| formula | system | functional | remark | result |
|---|---|---|---|---|
| aqueous complex formation ([Co(H2PO4)(H2O)5]^2+ + H2PO4^- = [Co(H2PO4)2(H2O)4]^+ + H2O) | ligand, in any protonation state: phosphate | r2SCAN-D4/SMD//B3LYP-D4 with no outer waters | the same calculation in ωB97M-V/SMD missed its lab check; the method's mean absolute error on like measurements is 10.1 log units | log10 K_assoc at T = 25 °C 12.1 |
| [Ti(H2O)6]³⁺(aq) + C2H4O7P2⁴⁻(aq) ⇌ [Ti(C2H5O7P2)(OH)(H2O)3]⁻(aq) + 2 H2O | ligand, in any protonation state: 1-hydroxyethane-1,1-diphosphonate | ωB97M-V/SMD//B3LYP-D4 with no outer waters | this method missed its lab check; the method's mean absolute error on like measurements is 9.3 log units | log10 K_assoc at T = 25 °C 50.4; standard molar Gibbs energy of reaction at 25 °C -287.8 kJ mol⁻¹ |
| reaction of [Ir(H2O)6]³⁺ with C6H4N3⁻ in water to give [Ir(C6H5N3)(OH)(H2O)4]²⁺ and H2O | ligand, in any protonation state: benzotriazole | ωB97M-V/SMD//B3LYP-D4 with 12 explicit outer waters | this method missed its lab check; the method's mean absolute error on like measurements is 2.5 log units | log10 K_assoc at T = 25 °C 14.2; standard molar Gibbs energy of reaction at 25 °C -81.2 kJ mol⁻¹ |
| the aqueous equilibrium [Y(C3H2O4)(H2O)5]⁺ + C3H2O4²⁻ ⇌ [Y(C3H2O4)2(H2O)5]⁻ | ligand, in any protonation state: malonate | PBE0-D3(BJ)/SMD//B3LYP-D4 with 12 explicit outer waters | the same calculation in ωB97M-V/SMD missed its lab check; the method's mean absolute error on like measurements is 3.3 log units | log10 K_assoc at T = 25 °C 1.8 |
| reaction [Ag(H2O)5]⁺ + Br⁻ ⇌ [AgBr(H2O)2] + 3 H2O in aqueous solution | - | DLPNO-CCSD(T)/CBS//B3LYP-D4 plus ωB97M-V/SMD solvation with no outer waters | the same calculation in ωB97M-V/SMD missed its lab check; the method's mean absolute error on like measurements is 9.5 log units; a structure keeps a stray imaginary mode | log10 K_assoc at T = 25 °C 15.9 |
| aqueous equilibrium [Ag(C2H4NO2)(H2O)3] + C2H4NO2⁻ ⇌ [Ag(C2H4NO2)2]⁻ + 3 H2O | ligand, in any protonation state: glycinate | ωB97M-V/C-PCM//B3LYP-D4 with no outer waters | the same calculation in ωB97M-V/SMD missed its lab check | log10 K_assoc at T = 25 °C 8.7 |
| substitution of H2O in [GaBr(H2O)5]²⁺ by Br⁻ to give [GaBr2(H2O)4]⁺ in water | - | ωB97M-V/C-PCM//B3LYP-D4 with no outer waters | the same calculation in ωB97M-V/SMD missed its lab check | log10 K_assoc at T = 25 °C 7.8 |
| [Ir(H2O)6]³⁺(aq) + C3H2O4²⁻(aq) ⇌ [Ir(C3H2O4)(H2O)4]⁺(aq) + 2 H2O | ligand, in any protonation state: malonate | DLPNO-CCSD(T)/CBS//B3LYP-D4 plus ωB97M-V/SMD solvation with no outer waters | the same calculation in ωB97M-V/SMD missed its lab check; the method's mean absolute error on like measurements is 9.5 log units | log10 K_assoc at T = 25 °C 30.9 |
| complexation reaction [Hg(H2O)6]²⁺ + Br⁻ → [HgBr(H2O)4]⁺ + 2 H2O in water | - | LC-ωPBE-D3(BJ)/SMD//B3LYP-D4 with no outer waters | the same calculation in ωB97M-V/SMD missed its lab check; the method's mean absolute error on like measurements is 10.4 log units | log10 K_assoc at T = 25 °C 19.4 |
| stepwise complex formation equilibrium [RhCl3(H2O)3] + Cl⁻ ⇌ [RhCl4(H2O)2]⁻ + H2O in aqueous medium | - | PBE0-D3(BJ)/SMD//B3LYP-D4 with 12 explicit outer waters | the same calculation in ωB97M-V/SMD missed its lab check; the method's mean absolute error on like measurements is 3.3 log units | log10 K_assoc at T = 25 °C -2.6 |
| the aqueous equilibrium [Sc(C2O4)(H2O)5]⁺ + C2O4²⁻ ⇌ [Sc(C2O4)2(H2O)3]⁻ + 2 H2O | ligand, in any protonation state: oxalate | ωB97M-V/SMD//B3LYP-D4 with 12 explicit outer waters | this method missed its lab check; the method's mean absolute error on like measurements is 2.5 log units | log10 K_assoc at T = 25 °C 7.3; standard molar Gibbs energy of reaction at 25 °C -41.9 kJ mol⁻¹ |
| [Rh(NH3)4(H2O)2]^3+ + NH3 <=> [Rh(NH3)5(H2O)]^3+ + H2O (aqueous) | - | LC-ωPBE-D3(BJ)/SMD//B3LYP-D4 with no outer waters | the same calculation in ωB97M-V/SMD missed its lab check; the method's mean absolute error on like measurements is 10.4 log units | log10 K_assoc at T = 25 °C 11.3 |
| reaction of [Ni(C5H7O2)(H2O)4]⁺ with C5H7O2⁻ in water yielding dissolved [Ni(C5H7O2)2(H2O)2] plus 2 H2O | ligand, in any protonation state: acetylacetonate | r2SCAN-D4/SMD//B3LYP-D4 with no outer waters | the same calculation in ωB97M-V/SMD missed its lab check; the method's mean absolute error on like measurements is 10.1 log units | log10 K_assoc at T = 25 °C 12.3 |
| ligand substitution [Pd(CH3N5)(OH)(H2O)2]⁺ + CH2N5⁻ → [Pd(CH2N5)(CH3N5)(OH)(H2O)] + H2O in aqueous solution | ligand, in any protonation state: 5-aminotetrazolate | ωB97M-V/SMD//B3LYP-D4 with 12 explicit outer waters | this method missed its lab check; the method's mean absolute error on like measurements is 2.5 log units | log10 K_assoc at T = 25 °C 8.3; standard molar Gibbs energy of reaction at 25 °C -47.5 kJ mol⁻¹ |
| the aqueous equilibrium [Au(C2H3N3)(H2O)3]³⁺ + C2H3N3 ⇌ [Au(C2H3N3)2(H2O)2]³⁺ + H2O | ligand, in any protonation state: 1,2,4-triazole | DLPNO-CCSD(T)/CBS//B3LYP-D4 plus ωB97M-V/SMD solvation with no outer waters | the same calculation in ωB97M-V/SMD missed its lab check; the method's mean absolute error on like measurements is 9.5 log units | log10 K_assoc at T = 25 °C 14.2 |
| aqueous complex formation ([Co(NO3)(H2O)5]^2+ + NO3^- = [Co(NO3)2(H2O)4]^+ + H2O) | ligand, in any protonation state: nitrate | ωB97M-V/SMD//B3LYP-D4 with no outer waters | this method missed its lab check; the method's mean absolute error on like measurements is 9.3 log units | log10 K_assoc at T = 25 °C 3.5; standard molar Gibbs energy of reaction at 25 °C -19.9 kJ mol⁻¹ |